First-principles data

CHGNet 0.3.0 (machine-learned potential) predicts that a (100)-oriented surface of SnPb4SeTe4 (Imm2, #44) (4.6 Å slab) has a surface energy of 0.13 J m⁻².